Compound & Symmetry & Theory & Contrast of the mask's dense lines [%] & Mask's difference in best focus between two pitches [nm] \\
\hline
ZrTi2O & Cmmm & Meep, on r2SCAN & 93.1 & 14.1 \\
PrZnSn & Pnma & Meep, on r2SCAN & 92.1 & 14.4 \\
bcc Fe & Im-3m & Meep, on r2SCAN & 94.4 & 16.3 \\
La9In3C2 & P4/mmm & Meep, on r2SCAN & 93.5 & 13.8 \\
ZrTaN & P4/nmm & Meep, on r2SCAN & 96.6 & 4.9 \\
Hg2Tl7 & C2/m & Meep, on r2SCAN & 94.6 & 19.2 \\
Ca2PrZn & I4/mmm & Meep, on r2SCAN+rVV10 & 93.9 & 12.6 \\
In2Ge3Bi2 & Pnnm & Meep, on r2SCAN+rVV10 & 93.0 & 17.1 \\